DFT results

amorphous SiO2 of ordinary density, built by bond switching, one CH4 molecule; r²SCAN+rVV10 (remark: not checked against measurements; the glass is a bond-switching model); median activation energy of permeability for 5 model cells (peak of the lowest-barrier path across the glass, gas-phase reference) 1.32 eV; ZPE-corrected permeation barrier (highest point on the lowest-barrier path through the glass, relative to the free gas, median of 5 cells) 1.47 eV; median diffusion activation energy E$_D$ (5 cells, maximum along the most favourable pathway through the glass, measured from the most stable site) 1.59 eV; migration energy E$_m$ including zero-point energy (highest point of the easiest path across the glass, relative to the most stable site, 5-cell median) 1.70 eV